* clean RuAl(110), surface Ru atom (bonded to 6 Al and 4 Ru, and to N of the adsorbate; 0.2 Å above the adsorbate-free surface's top heavy atom) beside reacted Co(CO)3(NO) (split into C2CoNO3 (on Al and Ru) and CO (on Ru)), coverage 1.00 per nm²: r2SCAN+rVV10 (remark: other products may be lower) shortest bond length Ru-Al 2.56 Å, longest bond length Ru-Al 2.77 Å, shortest bond length Ru-Ru 2.96 Å, longest bond length Ru-Ru 3.11 Å, bond length Ru-N (to the adsorbate) 1.91 Å